Computed values

Compound	Symmetry	Case	Theory	Remark	Result	measured
tetragonal strontium hafnate	-	Ir substituting for Hf, 1 in 8	HISS	doubtful	theoretical width of the largest electronic gap close to E_F 2.640 eV	undoped SrHfO3 (cubic perovskite, Pm-3m): band gap = 6.1 eV
Ba2H2Br3Cl	Pm, no. 6	-	DFT (r2SCAN)	-	compression modulus 28 GPa	-
Ta-W-Mo compound TaW2Mo	Pmmm, no. 47	-	DFT (r2SCAN)	-	density of states within about 0.4 eV of the Fermi energy 0.430 states/eV per atom	-
Ti2TaZn6	P6/mmm	neutral Ti vacancy, 27-atom cell, from the pure elements	MACE-MPA-0 (machine-learned potential)	-	energy of formation 1.65 eV	-
Pt-Ni-Ga compound PtNiGa	C2/m, no. 12	(110) slab, 10.2 Å film	DFT (PBEsol)	-	γ_surf 2.06 J m⁻²	-
La3Rh2C2N3	I4/mmm	Si substituting for C, 1 in 10	r2SCAN+D3(BJ)	-	density of states within about 0.4 eV of the Fermi energy 0.264 states/eV per atom	-
Cd3PCl3	Pm	As substituting for P, 1 in 4	MACE-MPA-0+D3(BJ) (machine-learned potential)	-	substitutional energy 0.12 eV	-
Cd8S5SeTe2	Pmm2, no. 25	-	DFT (PBEsol)	-	electron effective mass m* 0.07 m_e	-
strontium magnesium zinc fluoride (SrMgZn2F8)	Cmmm, no. 65	(100) slab, 10.1 Å film	PET-MAD-S 1.6 (machine-learned potential)	-	γ_surf 0.65 J m⁻²	-
La-Au-Ag-Al compound La2Au3AgAl4	P-4m2, no. 115	-	r2SCAN+SOC	-	volume 20.8 Å³ per atom	-
titanium orthosilicate	P-421m, no. 113	(100) slab, 6.6 Å film	DFT (PBEsol)	-	theoretical band gap 2.20 eV	-
Pt3Sn2S2Se8	P3m1, no. 156	-	HSE06+D3(BJ)	-	density of states within about 0.4 eV of the Fermi energy 0.092 states/eV per atom	-
CdMgSSe	P3m1, no. 156	neutral H in an interstitial position, 48-atom cell	DFT (r2SCAN)	doubtful: the moment doesn't fit the electron count, so bands are partly filled on this k-mesh	theoretical width of the largest electronic gap close to E_F 1.490 eV; theoretical HOMO-LUMO energy gap ΔE_HL 0.000 eV	-
magnesium platinum zinc germanide (MgPt4Zn2Ge)	P4/mmm, no. 123	Ni substituting for Zn (next to 4 Ge and 8 Pt), 25% Ni	r2SCAN+SOC	-	density of states within about 0.4 eV of the Fermi energy 0.328 states/eV per atom; total spin magnetic moment of the cell 0.745 μ_B; maximum local spin moment 0.612 μ_B; maximum magnitude of the site-projected orbital moment 0.032 μ_B	-
Fe-Co-Pd compound Fe4Co3Pd	I41/amd, no. 141	(110) slab, 10.2 Å film	PET-OMat-S (machine-learned potential)	-	γ_surf 1.96 J m⁻²	-
IrCoGa2	Fm-3m	-	DFT (r2SCAN)	-	length of lattice vector a 5.927 angstrom	-